Calculated properties

- Ti$_4$TaN$_4$ (space group I4/m): DFT (PBEsol) magnetic moment 0.0 μB/atom
- Zn$_8$MnAl$_{15}$O$_{32}$ (space group C2/m): r²SCANh (remark: the magnetic order is undecided) magnetic moment 0.1 μB/atom
- K$_3$Ag$_4$Te$_4$ (space group Pbam): r²SCAN+rVV10 magnetic moment 0.0 μB/atom
- MnFe$_6$Co (space group R$\bar{3}$m): r2SCAN meta-GGA magnetic moment 2.7 μB/atom
- Zr$_2$PTe (space group R3m): r2SCAN meta-GGA magnetic moment 0.0 μB/atom
- Pb3SnTe4 (space group P4/mmm): r²SCAN+rVV10 magnetic moment 0.0 μB/atom
- Ba$_8$Ga$_8$O$_{19}$ (space group C2/m): HSE06 hybrid DFT magnetic moment 0.0 μB/atom
- ecandrewsite (zinc metatitanate): r²SCAN+U magnetic moment 0.0 μB/atom
- γ-Sr$_2$GeSe$_4$: r²SCAN+rVV10 magnetic moment 0.0 μB/atom
- Pb$_{18}$TiGeO$_{22}$ (space group I4): HSE06+D3 magnetic moment 0.0 μB/atom
- Ga$_2$V$_3$O$_8$ (space group Cmce): r²SCAN+rVV10 magnetic moment 0.0 μB/atom
- CdInAsTe (space group R3m): r²SCAN+rVV10 magnetic moment 0.0 μB/atom
- strontium diselenite (space group P$\bar{1}$): r2SCAN meta-GGA magnetic moment 0.0 μB/atom
- Pd$_2$Cu$_{13}$ (space group P$\bar{1}$): r2SCAN meta-GGA magnetic moment 0.0 μB/atom
- In$_2$TeSe$_2$ (space group I4$_1$md): HSEsol magnetic moment 0.0 μB/atom
- Bi$_2$GaO$_5$ (space group Cc): HSE06 hybrid DFT magnetic moment 0.0 μB/atom
- ZnBeSe$_2$ (space group I$\bar{4}$2d): HSE06 hybrid DFT magnetic moment 0.0 μB/atom
- Na2AsS3 (space group C2/m): r2SCAN meta-GGA magnetic moment 0.0 μB/atom
- Nb$_4$InC$_3$ (space group P6$_3$/mmc): r2SCAN meta-GGA magnetic moment 0.0 μB/atom
- scheelite-type calcium tungstate: r²SCAN+U magnetic moment 0.0 μB/atom
- Sr6Cu3N5 (space group P42mc): r2SCAN meta-GGA magnetic moment 0.0 μB/atom
- Y$_3$Ni$_6$Pb$_5$ (space group Immm): r2SCAN meta-GGA (remark: the magnetic order is undecided) magnetic moment 0.0 μB/atom
- Y$_7$ZnZr$_8$N$_{16}$ (space group P$\bar{1}$): r2SCAN meta-GGA magnetic moment 0.0 μB/atom
- W$_3$B$_2$ (space group Fddd): r2SCAN meta-GGA magnetic moment 0.0 μB/atom